Computed values

bare monoclinic HfO2(001), F atom (bonded to Hf of the surface) of reacted F2 (split into 2 × F (on Hf)), coverage 0.95 per nm²; r2SCAN on r2SCAN+rVV10 geometries (remark: the surface is metastable, as it has a lower form; other products may be lower); net Bader charge of the fluorine atom in the ground state: -0.72 e; Bader charge on core-ionised F, counting the hole's positive charge: 0.03 e; number of electrons gained by the adsorbate on core-hole formation from Bader analysis, which overestimates the charge transfer: 0.25